Relaxed structures from a DFT study of ZnEt2 adsorbed on Cu(100), with half a layer of Cl in fourfold hollows (c(2×2))

They can include metastable forms and reference structures, such as a clean host or a free molecule. Learned potentials proposed many of the starting structures, and made any amorphous part.

A slab (C4Cl8Cu64H10Zn), relaxed in r2SCAN+rVV10 with the first 32 atoms held:
87
Lattice="10.07 0 0 0 10.07 0 0 0 31" pbc="T T F"
Cu 1.259 1.259 5
Cu 3.776 1.259 5
Cu 6.294 1.259 5
Cu 8.811 1.259 5
Cu 1.259 3.776 5
Cu 3.776 3.776 5
Cu 6.294 3.776 5
Cu 8.811 3.776 5
Cu 1.259 6.294 5
Cu 3.776 6.294 5
Cu 6.294 6.294 5
Cu 8.811 6.294 5
Cu 1.259 8.811 5
Cu 3.776 8.811 5
Cu 6.294 8.811 5
Cu 8.811 8.811 5
Cu 0 0 6.78
Cu 2.518 0 6.78
Cu 5.035 0 6.78
Cu 7.553 0 6.78
Cu 0 2.518 6.78
Cu 2.518 2.518 6.78
Cu 5.035 2.518 6.78
Cu 7.553 2.518 6.78
Cu 0 5.035 6.78
Cu 2.518 5.035 6.78
Cu 5.035 5.035 6.78
Cu 7.553 5.035 6.78
Cu 0 7.553 6.78
Cu 2.518 7.553 6.78
Cu 5.035 7.553 6.78
Cu 7.553 7.553 6.78
Cu 1.259 1.26 8.583
Cu 3.777 1.258 8.569
Cu 6.294 1.259 8.583
Cu 8.811 1.26 8.568
Cu 1.259 3.775 8.568
Cu 3.776 3.777 8.584
Cu 6.293 3.777 8.569
Cu 8.811 3.775 8.583
Cu 1.26 6.294 8.579
Cu 3.777 6.295 8.57
Cu 6.293 6.294 8.587
Cu 8.808 6.293 8.567
Cu 1.262 8.812 8.567
Cu 3.777 8.812 8.587
Cu 6.293 8.811 8.57
Cu 8.81 8.812 8.58
Cu 0.004 0.003 10.36
Cu 2.519 0.001 10.367
Cu 5.037 -0.001 10.37
Cu 7.552 0 10.365
Cu 0 2.518 10.368
Cu 2.518 2.518 10.367
Cu 5.035 2.518 10.367
Cu 7.552 2.517 10.367
Cu 2.518 5.035 10.365
Cu 5.034 5.036 10.369
Cu 7.551 5.035 10.367
Cu 10.067 5.032 10.36
Cu 0 7.553 10.355
Cu 2.519 7.553 10.368
Cu 5.035 7.553 10.37
Cu 7.551 7.553 10.369
Cl 1.265 1.26 12.02
Cl 6.293 1.262 12.018
Cl 3.776 3.774 12.019
Cl 8.805 3.776 12.02
Cl 1.235 6.284 11.996
Cl 6.288 6.291 12.035
Cl 3.78 8.813 12.036
Cl 8.835 8.82 11.996
H 3.271 6.012 13.909
H 6.76 9.075 13.872
H 8.069 6.954 14.422
H 1.966 8.152 14.4
Zn 5.015 7.556 14.806
C 6.657 8.577 14.843
C 3.373 6.537 14.865
C 2.117 7.369 15.149
H 8.82 8.371 15.141
H 1.209 6.755 15.151
C 7.914 7.755 15.151
H 3.479 5.751 15.621
H 6.548 9.384 15.576
H 7.859 7.283 16.134
H 2.17 7.864 16.121

A slab (C4Cl8Cu64H10Zn), relaxed in r2SCAN+rVV10 with the first 32 atoms held:
87
Lattice="10.07 0 0 0 10.07 0 0 0 31" pbc="T T F"
Cu 1.259 1.259 5
Cu 3.776 1.259 5
Cu 6.294 1.259 5
Cu 8.811 1.259 5
Cu 1.259 3.776 5
Cu 3.776 3.776 5
Cu 6.294 3.776 5
Cu 8.811 3.776 5
Cu 1.259 6.294 5
Cu 3.776 6.294 5
Cu 6.294 6.294 5
Cu 8.811 6.294 5
Cu 1.259 8.811 5
Cu 3.776 8.811 5
Cu 6.294 8.811 5
Cu 8.811 8.811 5
Cu 0 0 6.78
Cu 2.518 0 6.78
Cu 5.035 0 6.78
Cu 7.553 0 6.78
Cu 0 2.518 6.78
Cu 2.518 2.518 6.78
Cu 5.035 2.518 6.78
Cu 7.553 2.518 6.78
Cu 0 5.035 6.78
Cu 2.518 5.035 6.78
Cu 5.035 5.035 6.78
Cu 7.553 5.035 6.78
Cu 0 7.553 6.78
Cu 2.518 7.553 6.78
Cu 5.035 7.553 6.78
Cu 7.553 7.553 6.78
Cu 1.258 1.259 8.585
Cu 3.776 1.259 8.568
Cu 6.295 1.258 8.579
Cu 8.814 1.259 8.568
Cu 1.257 3.776 8.569
Cu 3.776 3.777 8.584
Cu 6.294 3.777 8.567
Cu 8.812 3.777 8.583
Cu 1.258 6.295 8.583
Cu 3.776 6.296 8.568
Cu 6.295 6.295 8.583
Cu 8.812 6.294 8.57
Cu 1.26 8.812 8.569
Cu 3.776 8.812 8.585
Cu 6.294 8.81 8.568
Cu 8.812 8.81 8.584
Cu 0.002 0.001 10.368
Cu 2.519 0.001 10.368
Cu 5.035 -0.001 10.364
Cu 0.001 2.518 10.371
Cu 2.516 2.518 10.364
Cu 5.036 2.518 10.363
Cu 7.553 2.518 10.36
Cu -0.001 5.034 10.37
Cu 2.515 5.037 10.363
Cu 5.037 5.038 10.36
Cu 7.551 5.035 10.366
Cu 0 7.553 10.366
Cu 2.518 7.555 10.368
Cu 5.035 7.554 10.368
Cu 7.553 7.552 10.369
Cu 7.556 10.068 10.361
Cl 6.306 1.247 11.998
Cl 1.272 1.254 12.027
Cl 3.771 3.784 12.019
Cl 8.791 3.772 12.012
Cl 1.26 6.303 12.016
Cl 6.288 6.291 12.021
Cl 3.78 8.816 12.025
Cl 8.815 8.813 12.02
H 1.005 3.894 13.686
H 5.852 3.545 13.946
H 4.8 1.247 14.386
H 10.033 1.81 14.687
C 1.175 3.632 14.736
Zn 2.939 2.849 14.868
C 5.861 3.061 14.927
H 6.833 2.567 15.027
C 4.697 2.076 15.095
C 0.032 2.748 15.246
H 9.13 3.244 15.154
H 1.18 4.585 15.277
H 5.827 3.859 15.672
H 4.743 1.618 16.09
H 0.16 2.483 16.298

A slab (C4Cl8Cu64H10Zn), relaxed in r2SCAN+rVV10 with the first 32 atoms held:
87
Lattice="10.07 0 0 0 10.07 0 0 0 31" pbc="T T F"
Cu 1.259 1.259 5
Cu 3.776 1.259 5
Cu 6.294 1.259 5
Cu 8.811 1.259 5
Cu 1.259 3.776 5
Cu 3.776 3.776 5
Cu 6.294 3.776 5
Cu 8.811 3.776 5
Cu 1.259 6.294 5
Cu 3.776 6.294 5
Cu 6.294 6.294 5
Cu 8.811 6.294 5
Cu 1.259 8.811 5
Cu 3.776 8.811 5
Cu 6.294 8.811 5
Cu 8.811 8.811 5
Cu 0 0 6.78
Cu 2.518 0 6.78
Cu 5.035 0 6.78
Cu 7.553 0 6.78
Cu 0 2.518 6.78
Cu 2.518 2.518 6.78
Cu 5.035 2.518 6.78
Cu 7.553 2.518 6.78
Cu 0 5.035 6.78
Cu 2.518 5.035 6.78
Cu 5.035 5.035 6.78
Cu 7.553 5.035 6.78
Cu 0 7.553 6.78
Cu 2.518 7.553 6.78
Cu 5.035 7.553 6.78
Cu 7.553 7.553 6.78
Cu 1.258 1.259 8.582
Cu 3.778 1.259 8.568
Cu 6.295 1.26 8.587
Cu 8.81 1.26 8.571
Cu 1.256 3.776 8.568
Cu 3.777 3.777 8.58
Cu 6.296 3.775 8.571
Cu 8.811 3.776 8.588
Cu 1.259 6.294 8.582
Cu 3.777 6.295 8.567
Cu 6.294 6.293 8.582
Cu 8.811 6.291 8.568
Cu 1.26 8.812 8.567
Cu 3.776 8.811 8.583
Cu 6.294 8.813 8.568
Cu 8.812 8.812 8.58
Cu 0.001 0.002 10.364
Cu 2.519 0 10.365
Cu 5.035 0 10.366
Cu 7.553 0.002 10.368
Cu 2.517 2.518 10.359
Cu 5.037 2.518 10.368
Cu 7.552 2.517 10.374
Cu 10.068 2.517 10.371
Cu -0.001 5.034 10.368
Cu 2.516 5.037 10.36
Cu 5.037 5.036 10.365
Cu 7.552 5.033 10.371
Cu 0.003 7.551 10.36
Cu 2.518 7.553 10.367
Cu 5.035 7.553 10.364
Cu 7.553 7.552 10.359
Cl 6.285 1.249 12.042
Cl 1.276 1.262 12.013
Cl 3.763 3.785 11.999
Cl 8.808 3.772 12.041
Cl 1.255 6.29 12.019
Cl 6.297 6.311 12.013
Cl 3.775 8.81 12.02
Cl 8.821 8.798 11.998
H 9.178 0.906 13.807
H 5.948 4.15 13.799
H 4.369 2.349 14.683
H 7.349 9.411 14.664
C 8.766 1.004 14.817
Zn 7.453 2.419 14.775
C 6.05 3.747 14.812
H 8.936 8.929 15.246
C 4.705 3.191 15.295
H 3.911 3.944 15.261
C 8.192 9.731 15.284
H 6.358 4.591 15.438
H 9.608 1.299 15.453
H 4.762 2.831 16.325
H 7.828 9.783 16.313

A slab (C4Cl8Cu64H10Zn), relaxed in r2SCAN+rVV10 with the first 32 atoms held:
87
Lattice="10.07 0 0 0 10.07 0 0 0 31" pbc="T T F"
Cu 1.259 1.259 5
Cu 3.776 1.259 5
Cu 6.294 1.259 5
Cu 8.811 1.259 5
Cu 1.259 3.776 5
Cu 3.776 3.776 5
Cu 6.294 3.776 5
Cu 8.811 3.776 5
Cu 1.259 6.294 5
Cu 3.776 6.294 5
Cu 6.294 6.294 5
Cu 8.811 6.294 5
Cu 1.259 8.811 5
Cu 3.776 8.811 5
Cu 6.294 8.811 5
Cu 8.811 8.811 5
Cu 0 0 6.78
Cu 2.518 0 6.78
Cu 5.035 0 6.78
Cu 7.553 0 6.78
Cu 0 2.518 6.78
Cu 2.518 2.518 6.78
Cu 5.035 2.518 6.78
Cu 7.553 2.518 6.78
Cu 0 5.035 6.78
Cu 2.518 5.035 6.78
Cu 5.035 5.035 6.78
Cu 7.553 5.035 6.78
Cu 0 7.553 6.78
Cu 2.518 7.553 6.78
Cu 5.035 7.553 6.78
Cu 7.553 7.553 6.78
Cu 1.26 1.259 8.586
Cu 3.774 1.259 8.569
Cu 6.294 1.258 8.58
Cu 8.813 1.259 8.569
Cu 1.26 3.776 8.571
Cu 3.776 3.776 8.583
Cu 6.295 3.777 8.567
Cu 8.812 3.776 8.585
Cu 1.26 6.294 8.583
Cu 3.777 6.293 8.57
Cu 6.293 6.295 8.584
Cu 8.812 6.295 8.569
Cu 1.258 8.812 8.569
Cu 3.776 8.81 8.584
Cu 6.295 8.81 8.568
Cu 8.812 8.811 8.585
Cu -0.001 0 10.369
Cu 2.517 -0.001 10.368
Cu 0.003 2.518 10.368
Cu 2.518 2.518 10.373
Cu 5.036 2.517 10.361
Cu 7.553 2.517 10.364
Cu 0.003 5.035 10.366
Cu 2.519 5.033 10.371
Cu 5.037 5.035 10.367
Cu 7.552 5.037 10.362
Cu 0 7.553 10.368
Cu 2.518 7.552 10.366
Cu 5.036 7.551 10.37
Cu 7.553 7.553 10.37
Cu 5.033 10.067 10.362
Cu 7.554 10.069 10.365
Cl 1.253 1.25 12.028
Cl 6.285 1.242 12
Cl 3.808 3.776 12.011
Cl 8.805 3.782 12.024
Cl 1.259 6.3 12.017
Cl 6.301 6.295 12.024
Cl 3.773 8.808 12.02
Cl 8.812 8.813 12.026
H 1.46 3.837 13.556
H 6.735 3.451 14.054
H 7.875 1.176 14.395
C 1.36 3.637 14.629
Zn 9.694 2.816 14.863
H 2.131 2.893 14.86
C 6.767 2.936 15.018
C 7.966 1.988 15.128
H 5.814 2.406 15.125
H 2.597 5.352 15.193
H 0.872 5.695 15.188
C 1.613 4.925 15.417
H 6.792 3.71 15.789
H 7.964 1.498 16.108
H 1.575 4.755 16.496

A slab (C4Cl8Cu64H10Zn), relaxed in rev-vdW-DF2 with the first 32 atoms held:
87
Lattice="10.204 0 0 0 10.204 0 0 0 31.4123" pbc="T T F"
Cu 1.276 1.276 5.066
Cu 3.826 1.276 5.066
Cu 6.378 1.276 5.066
Cu 8.928 1.276 5.066
Cu 1.276 3.826 5.066
Cu 3.826 3.826 5.066
Cu 6.378 3.826 5.066
Cu 8.928 3.826 5.066
Cu 1.276 6.378 5.066
Cu 3.826 6.378 5.066
Cu 6.378 6.378 5.066
Cu 8.928 6.378 5.066
Cu 1.276 8.928 5.066
Cu 3.826 8.928 5.066
Cu 6.378 8.928 5.066
Cu 8.928 8.928 5.066
Cu 0 0 6.87
Cu 2.551 0 6.87
Cu 5.102 0 6.87
Cu 7.653 0 6.87
Cu 0 2.551 6.87
Cu 2.551 2.551 6.87
Cu 5.102 2.551 6.87
Cu 7.653 2.551 6.87
Cu 0 5.102 6.87
Cu 2.551 5.102 6.87
Cu 5.102 5.102 6.87
Cu 7.653 5.102 6.87
Cu 0 7.653 6.87
Cu 2.551 7.653 6.87
Cu 5.102 7.653 6.87
Cu 7.653 7.653 6.87
Cu 1.275 1.277 8.693
Cu 3.827 1.276 8.68
Cu 6.378 1.276 8.694
Cu 8.928 1.277 8.679
Cu 1.276 3.826 8.679
Cu 3.827 3.827 8.694
Cu 6.377 3.827 8.68
Cu 8.929 3.826 8.693
Cu 1.276 6.377 8.689
Cu 3.827 6.378 8.68
Cu 6.378 6.377 8.695
Cu 8.926 6.377 8.678
Cu 1.277 8.929 8.678
Cu 3.827 8.929 8.695
Cu 6.377 8.928 8.68
Cu 8.928 8.929 8.69
Cu 0.002 0.003 10.489
Cu 2.551 0.002 10.492
Cu 5.104 0.001 10.494
Cu 7.652 0.001 10.493
Cu 0 2.551 10.496
Cu 2.551 2.553 10.495
Cu 5.102 2.552 10.495
Cu 7.653 2.551 10.495
Cu 2.552 5.102 10.492
Cu 5.101 5.103 10.495
Cu 7.652 5.102 10.493
Cu 10.201 5.099 10.488
Cu 0 7.653 10.484
Cu 2.552 7.653 10.493
Cu 5.102 7.654 10.494
Cu 7.652 7.653 10.495
Cl 1.254 6.368 12.142
Cl 8.949 8.937 12.145
Cl 1.281 1.277 12.165
Cl 6.375 1.278 12.164
Cl 3.826 3.83 12.167
Cl 8.921 3.827 12.165
Cl 6.371 6.375 12.174
Cl 3.829 8.935 12.172
H 6.824 9.172 14.09
H 3.26 6.151 14.201
H 1.996 8.363 14.529
H 8.088 7.007 14.626
C 3.342 6.732 15.136
Zn 5.036 7.704 15.064
C 6.729 8.678 15.072
H 1.174 7.025 15.348
C 2.105 7.618 15.334
H 8.894 8.411 15.344
C 7.964 7.816 15.364
H 6.644 9.491 15.814
H 3.417 5.99 15.949
H 2.146 8.174 16.283
H 7.909 7.342 16.356

A slab (C4Cl8Cu64H10Zn), relaxed in vdW-DF2 with the first 32 atoms held:
87
Lattice="10.6168 0 0 0 10.6168 0 0 0 32.6833" pbc="T T F"
Cu 1.327 1.327 5.271
Cu 3.981 1.327 5.271
Cu 6.636 1.327 5.271
Cu 9.289 1.327 5.271
Cu 1.327 3.981 5.271
Cu 3.981 3.981 5.271
Cu 6.636 3.981 5.271
Cu 9.289 3.981 5.271
Cu 1.327 6.636 5.271
Cu 3.981 6.636 5.271
Cu 6.636 6.636 5.271
Cu 9.289 6.636 5.271
Cu 1.327 9.289 5.271
Cu 3.981 9.289 5.271
Cu 6.636 9.289 5.271
Cu 9.289 9.289 5.271
Cu 0 0 7.148
Cu 2.655 0 7.148
Cu 5.308 0 7.148
Cu 7.963 0 7.148
Cu 0 2.655 7.148
Cu 2.655 2.655 7.148
Cu 5.308 2.655 7.148
Cu 7.963 2.655 7.148
Cu 0 5.308 7.148
Cu 2.655 5.308 7.148
Cu 5.308 5.308 7.148
Cu 7.963 5.308 7.148
Cu 0 7.963 7.148
Cu 2.655 7.963 7.148
Cu 5.308 7.963 7.148
Cu 7.963 7.963 7.148
Cu 1.325 1.329 9.042
Cu 3.982 1.33 9.042
Cu 6.636 1.33 9.043
Cu 9.289 1.329 9.041
Cu 1.329 3.982 9.042
Cu 3.981 3.981 9.045
Cu 6.635 3.982 9.043
Cu 9.292 3.981 9.043
Cu 1.328 6.636 9.038
Cu 3.982 6.636 9.041
Cu 6.637 6.633 9.045
Cu 9.288 6.636 9.04
Cu 1.328 9.291 9.039
Cu 3.982 9.293 9.044
Cu 6.636 9.291 9.041
Cu 9.289 9.29 9.039
Cu 0.001 0.006 10.901
Cu 2.65 0.005 10.9
Cu 5.309 0.001 10.903
Cu 7.96 0.001 10.904
Cu -0.001 2.656 10.908
Cu 2.656 2.659 10.909
Cu 5.307 2.657 10.91
Cu 7.962 2.653 10.908
Cu 2.657 5.311 10.904
Cu 5.31 5.311 10.908
Cu 7.963 5.31 10.904
Cu 10.615 5.305 10.9
Cu 0 7.965 10.896
Cu 2.655 7.964 10.9
Cu 5.308 7.964 10.899
Cu 7.961 7.964 10.903
Cl 1.291 6.618 12.642
Cl 9.325 9.313 12.644
Cl 6.621 1.32 12.663
Cl 1.341 1.351 12.66
Cl 3.992 4.008 12.668
Cl 9.26 3.981 12.66
Cl 6.628 6.653 12.679
Cl 3.969 9.305 12.672
H 7.05 9.536 14.627
H 3.42 6.493 14.745
H 2.152 8.701 15.06
H 8.321 7.381 15.18
Zn 5.228 8.059 15.589
C 6.967 9.06 15.608
C 3.487 7.064 15.675
H 1.328 7.378 15.881
C 2.252 7.97 15.867
C 8.2 8.184 15.912
H 9.121 8.78 15.889
H 6.859 9.858 16.349
H 3.577 6.345 16.494
H 2.297 8.522 16.81
H 8.138 7.723 16.901

A slab (Cl8Cu64), relaxed in rev-vdW-DF2 with the first 32 atoms held:
72
Lattice="10.204 0 0 0 10.204 0 0 0 31.4123" pbc="T T F"
Cu 1.276 1.276 5.066
Cu 3.826 1.276 5.066
Cu 6.378 1.276 5.066
Cu 8.928 1.276 5.066
Cu 1.276 3.826 5.066
Cu 3.826 3.826 5.066
Cu 6.378 3.826 5.066
Cu 8.928 3.826 5.066
Cu 1.276 6.378 5.066
Cu 3.826 6.378 5.066
Cu 6.378 6.378 5.066
Cu 8.928 6.378 5.066
Cu 1.276 8.928 5.066
Cu 3.826 8.928 5.066
Cu 6.378 8.928 5.066
Cu 8.928 8.928 5.066
Cu 0 0 6.87
Cu 2.551 0 6.87
Cu 5.102 0 6.87
Cu 7.653 0 6.87
Cu 0 2.551 6.87
Cu 2.551 2.551 6.87
Cu 5.102 2.551 6.87
Cu 7.653 2.551 6.87
Cu 0 5.102 6.87
Cu 2.551 5.102 6.87
Cu 5.102 5.102 6.87
Cu 7.653 5.102 6.87
Cu 0 7.653 6.87
Cu 2.551 7.653 6.87
Cu 5.102 7.653 6.87
Cu 7.653 7.653 6.87
Cu 1.275 1.276 8.695
Cu 3.826 1.277 8.681
Cu 6.378 1.276 8.695
Cu 8.929 1.276 8.68
Cu 1.276 3.826 8.681
Cu 3.826 3.827 8.696
Cu 6.377 3.827 8.681
Cu 8.928 3.827 8.696
Cu 1.276 6.378 8.695
Cu 3.826 6.378 8.681
Cu 6.378 6.378 8.695
Cu 8.928 6.377 8.681
Cu 1.276 8.929 8.681
Cu 3.826 8.928 8.695
Cu 6.378 8.929 8.681
Cu 8.929 8.928 8.695
Cu 0.001 0 10.498
Cu 2.551 0.001 10.498
Cu 5.102 0.001 10.498
Cu 7.653 0 10.497
Cu 0 2.551 10.498
Cu 2.551 2.551 10.498
Cu 5.102 2.552 10.498
Cu 7.653 2.55 10.498
Cu 0 5.102 10.498
Cu 2.551 5.102 10.498
Cu 5.102 5.103 10.498
Cu 7.653 5.102 10.499
Cu -0.001 7.652 10.498
Cu 2.55 7.653 10.499
Cu 5.101 7.654 10.498
Cu 7.652 7.653 10.498
Cl 1.275 1.276 12.165
Cl 6.378 1.276 12.165
Cl 3.826 3.827 12.166
Cl 8.927 3.828 12.165
Cl 1.276 6.379 12.166
Cl 6.377 6.379 12.165
Cl 3.826 8.93 12.165
Cl 8.928 8.929 12.164

A slab (Cl8Cu64), relaxed in vdW-DF2 with the first 32 atoms held:
72
Lattice="10.6168 0 0 0 10.6168 0 0 0 32.6833" pbc="T T F"
Cu 1.327 1.327 5.271
Cu 3.981 1.327 5.271
Cu 6.636 1.327 5.271
Cu 9.289 1.327 5.271
Cu 1.327 3.981 5.271
Cu 3.981 3.981 5.271
Cu 6.636 3.981 5.271
Cu 9.289 3.981 5.271
Cu 1.327 6.636 5.271
Cu 3.981 6.636 5.271
Cu 6.636 6.636 5.271
Cu 9.289 6.636 5.271
Cu 1.327 9.289 5.271
Cu 3.981 9.289 5.271
Cu 6.636 9.289 5.271
Cu 9.289 9.289 5.271
Cu 0 0 7.148
Cu 2.655 0 7.148
Cu 5.308 0 7.148
Cu 7.963 0 7.148
Cu 0 2.655 7.148
Cu 2.655 2.655 7.148
Cu 5.308 2.655 7.148
Cu 7.963 2.655 7.148
Cu 0 5.308 7.148
Cu 2.655 5.308 7.148
Cu 5.308 5.308 7.148
Cu 7.963 5.308 7.148
Cu 0 7.963 7.148
Cu 2.655 7.963 7.148
Cu 5.308 7.963 7.148
Cu 7.963 7.963 7.148
Cu 1.327 1.327 9.045
Cu 3.981 1.328 9.041
Cu 6.636 1.327 9.045
Cu 9.29 1.327 9.041
Cu 1.327 3.981 9.041
Cu 3.982 3.982 9.045
Cu 6.635 3.982 9.041
Cu 9.29 3.982 9.045
Cu 1.327 6.636 9.045
Cu 3.982 6.636 9.042
Cu 6.636 6.636 9.045
Cu 9.29 6.635 9.041
Cu 1.328 9.29 9.041
Cu 3.981 9.289 9.044
Cu 6.636 9.29 9.041
Cu 9.29 9.289 9.044
Cu 0.001 0 10.909
Cu 2.654 0.001 10.908
Cu 5.309 0 10.908
Cu 7.963 0 10.908
Cu 0 2.654 10.908
Cu 2.654 2.655 10.908
Cu 5.308 2.655 10.909
Cu 7.963 2.654 10.909
Cu 0 5.308 10.908
Cu 2.655 5.309 10.909
Cu 5.308 5.309 10.909
Cu 7.963 5.309 10.909
Cu -0.001 7.962 10.909
Cu 2.654 7.963 10.909
Cu 5.308 7.964 10.909
Cu 7.962 7.962 10.909
Cl 1.327 1.328 12.652
Cl 6.636 1.327 12.652
Cl 3.981 3.982 12.654
Cl 9.29 3.983 12.652
Cl 1.327 6.637 12.653
Cl 6.635 6.637 12.653
Cl 3.98 9.291 12.652
Cl 9.289 9.29 12.652
